DFT results

Calculations on an F atom (bonded to Si of the surface) of adsorbed atomic F on CH₃-terminated amorphous SiO₂ (4.1 Si-CH₃ nm⁻²) (coverage 0.69 per nm²) with HSE06 ΔSCF on r²SCAN+rVV10 geometries (remark: its lab check passed, but had no case like this; one small patch, and a learned potential made the glass; at best metastable, as a reacted form is lower) yield a F 1s binding energy (referenced to the vacuum level of the adsorbate-free surface, calibrated to one measured line) of 690.69 eV.

Calculations on a surface F atom (bonded to Al; 0.1 Å below the adsorbate-free surface's top heavy atom; one of 4 alike) beside intact adsorbed PH3 on AlN(0001) surface with three F atoms per four surface Al atoms (coverage 1.00 per nm²) with HSE06 ΔSCF on r²SCAN+rVV10 geometries (remark: its lab check passed, but had no case like this; the slab has an unscreened polarization field; the slab's own field lowers the top's lines by roughly 0.55 eV against the substrate's; a bond of the surface opens) yield a F 1s binding energy (referenced to the vacuum level of the adsorbate-free surface, calibrated to one measured line) of 690.48 eV.

Calculations on an F atom (bonded to Si, and to Ga of the surface; F-Si 1.76 Å, F-surface Ga 2.04 Å) of intact adsorbed SiF4 on clean GaN(101̄0) (coverage 1.01 per nm²) with PBEsol ΔSCF on r²SCAN+rVV10 geometries (remark: its lab check passed, but had no case like this; partly dissociated, with a bond stretched by over 18%) yield a F 1s binding energy (referenced to the vacuum level of the adsorbate-free surface, calibrated to one measured line) of 691.14 eV.

With r²SCAN ΔSCF on r²SCAN+rVV10 geometries, we obtain for an F atom (bonded to C; one of 2 alike) of intact adsorbed CF2 on bare (0001) surface of α-Al₂O₃ (coverage 0.73 per nm²) (remark: its lab check passed, but had no case like this; at best metastable, as a reacted form is lower; less sure, as electrons probably drifted into a level that the hole pulls down) a F 1s binding energy (referenced to the vacuum level of the adsorbate-free surface, calibrated to one measured line) of 693.61 eV.

Calculations on an F atom (in F3S; bonded to S; F-S 1.60 Å) of reacted SF6 (split into F3S (on Ge), F (on Ge) and 2 × F (on Si)) on clean Si₀.₅Ge₀.₅(100)-p(2×2) with buckled dimers (coverage 0.82 per nm²) with PBEsol ΔSCF on r²SCAN+rVV10 geometries (remark: its lab check passed, but had no case like this; one random arrangement of the alloy; other products may be lower; less sure, as electrons probably drifted into a level that the hole pulls down) yield a F 1s binding energy (referenced to the vacuum level of the adsorbate-free surface, calibrated to one measured line) of 690.91 eV.

With HSE06 ΔSCF on r²SCAN+rVV10 geometries, we obtain for an F atom (bonded to 3 Ti of the surface) of reacted MoF6 (split into F4MoO (with O from the slab, on O and Ti) and 2 × F (on Ti)) on bare rutile-phase TiO₂ (110) substrate (coverage 0.87 per nm²) (remark: its lab check passed, but had no case like this; other products may be lower) a F 1s binding energy (referenced to the vacuum level of the adsorbate-free surface, calibrated to one measured line) of 691.48 eV.

Calculations on an F atom (bonded to Si; one of 2 alike) of intact adsorbed SiF2 on Ru(0001), with a quarter layer of O in hcp hollows (2×2) (coverage 0.99 per nm²) with RPBE ΔSCF on r²SCAN+rVV10 geometries (remark: its lab check passed, but had no case like this; a bond of the surface opens) yield a F 1s binding energy (referenced to the Fermi level, calibrated to one measured line) of 685.09 eV.

Calculations on an F atom (bonded to W; F-W 1.82 Å) of intact adsorbed WF6 on fluorinated monoclinic HfO2(-111), with 18.3 F per nm² (coverage 0.76 per nm²) with HSE06 ΔSCF on r²SCAN+rVV10 geometries (remark: its lab check passed, but had no case like this; the surface is metastable, as it has a lower form; a bond of the surface opens; less sure, as electrons probably drifted into a level that the hole pulls down) yield a F 1s binding energy (referenced to the vacuum level of the adsorbate-free surface, calibrated to one measured line) of 693.95 eV.

With PBEsol ΔSCF on r²SCAN geometries, we obtain for an added F atom (bonded to 2 Hf at 2.04 to 2.23 Å and 1 Ti at 2.25 Å; 2.1 Å into the amorphous HfO2 from the electrode's outer plane) at F on O's site (2.1 Å into the amorphous HfO2 from the electrode's outer plane) in a stack of MIM capacitor with TiN(001) electrodes, amorphous HfO₂ and amorphous SiO₂ dielectrics and 1.7 added O per nm² (remark: atoms' shifts narrowly missed their lab check; one small model of the interface; the stack has a lower, rebuilt form; the oxide's binding energies are probably too high) a F 1s BE (vs. EF, calibrated to one measured line) of 686.85 eV.

With HSE06 ΔSCF on r²SCAN+rVV10 geometries, we obtain for a surface F atom (bonded to Si of the adsorbate; 0.1 Å above the adsorbate-free surface's top heavy atom) beside reacted SiH2Cl2 (split into ClFH2Si (with F from the slab, with no bond to the surface) and Cl (on Zn)) on wurtzite ZnO(101̄0) bearing 11.9 F per nm² after fluorination (coverage 0.75 per nm²) (remark: its lab check passed, but had no case like this; the surface is metastable, as it has a lower form; other products may be lower) a F 1s binding energy (referenced to the vacuum level of the adsorbate-free surface, calibrated to one measured line) of 692.99 eV.

Calculations on an F atom (bonded to C) of intact adsorbed CF on bare TiN(100) (coverage 0.86 per nm²) with r²SCAN ΔSCF on r²SCAN+rVV10 geometries (remark: its lab check passed, but had no case like this; at best metastable, as a reacted form is lower) yield a F 1s binding energy (referenced to the Fermi level, calibrated to one measured line) of 685.53 eV.